Calculated properties

GaAlNSb [P3m1, no. 156] / PBE / formation enthalpy: 0.08 eV atom⁻¹
Sc3InAlN5 [R3m] / PBEsol (remark: doubtful: it includes the strain energy of another functional's geometry) / formation enthalpy: -1.43 eV atom⁻¹
Pb2SSe [R-3m] / PET-OMat-S (machine-learned potential) (remark: doubtful: it includes the strain energy of another functional's geometry) / formation enthalpy: -0.55 eV atom⁻¹
CsLuTi2O6 [Amm2, no. 38] / PBE / formation enthalpy: -2.88 eV atom⁻¹
eldfellite (NaFeS2O8) / PBEsol / formation enthalpy: -1.56 eV atom⁻¹
MgGe2O5 [Cmcm, no. 63] / SevenNet-0 (machine-learned potential) / formation enthalpy: -1.93 eV atom⁻¹
Mn2Zn2N [Cmmm, no. 65] / PBEsol (remark: not the ground state) / formation enthalpy: -0.08 eV atom⁻¹
Pb2ZrSnO6 [I4mm, no. 107] / PBE (remark: doubtful: it includes the strain energy of another functional's geometry) / formation enthalpy: -1.94 eV atom⁻¹